Computed values

## monoclinic ZnTiWO6 (Cm)
LDA results
remark: doubtful
hole effective mass mh* harmonically averaged over directions: 1.837 m₀

## Sc2GaAlO6 (R3), +1.5% shear strain between [0001] and [1-100]
PBEsol results
remark: doubtful
hole effective mass mh* harmonically averaged over directions: 1.546 m₀

## rhombohedral Zn3InGaO6 (R3m), under uniaxial strain of +3% in the [0001] direction
PBE+D3(BJ) results
hole effective mass mh* harmonically averaged over directions: 0.861 m₀

## monoclinic La3YO6 (Cm)
BLYP+D3(BJ)-ATM results
remark: doubtful
hole effective mass mh* harmonically averaged over directions: 2.234 m₀